Within PBEsol, Al3InSc2N6 (P31m, no. 157) is found to have a hole effective mass (harmonic mean over directions) of 3.247 m_e and a formation energy referenced to the P3m1 phases of InAlN2 and ScAlN2 of 3.096 meV/atom. Within LDA, a (0001) slab of beta-silicon nitride (slab thickness = 4.4 Å) is found to have an electron affinity (EA) of 4.83 eV. In experiments on Si3N4 (amorphous), the electron affinity is 2.1 eV. Within PBEsol, the (110) surface of NiCu (Pm-3m) (11.8 Å film) is found to have a magnetic moment per atom of 0.13 Bohr magnetons per atom. The (010) surface of Pt2GeSi (Pmc21) (18.3 Å film) was studied in AM05 (remark: doubtful: it includes the strain energy of another functional's geometry), where its surface energy equals 1.89 J/m². Within PBEsol, a (110) slab of copper (Cu) (slab thickness = 5.1 Å) is found to have an average DOS within approximately ±0.2 eV of the Fermi level of 0.351 states/eV per atom. diplatinum silicide (Pt2Si) (I4/mmm, no. 139) was studied in PBEsol, where its average DOS within approximately ±0.2 eV of the Fermi level equals 0.249 states/eV per atom and its Fermi velocity averaged over the Fermi surface equals 10.55 10⁵ m/s. ZnMg3Te4 (P-43m, no. 215) was studied in PET-OMat-S (machine-learned potential), where its average volume per atom equals 33.3 Å^3/atom. CoMnB2 (Pmc21, no. 26) was studied in SevenNet-0 (machine-learned potential), where its formation energy referenced to the Pnma phases of CoB and MnB equals 19.26 meV/atom. Within EAM (force field), a (100) slab of Ni2Fe3 (C2/m, no. 12) (slab thickness = 5.8 Å) is found to have a surface energy of 1.94 J/m². B2NP (R3m) was studied in PBEsol, where its formation energy per atom equals -0.36 eV/atom. Within r2SCAN, a neutral Ga vacancy (next to 3 As and 1 Sb) in Ga3Al3As5Sb (P3m1) (48-atom cell) is found to have a calculated widest DOS gap near the Fermi level EF of 0.325 eV and a calculated HOMO-LUMO gap of 0.000 eV. Within GFN1-xTB (tight binding), InGa4AsP4 (I-4) is found to have an isotropic shear modulus μ (Hill approximation) of 35.63 GPa, a Young's modulus E in the Hill approximation of 91.39 GPa, an elastic modulus C11 of 109.7 GPa, an elastic modulus C12 of 46.15 GPa, an elastic modulus C13 of 53.75 GPa and an elastic modulus C33 of 103.1 GPa.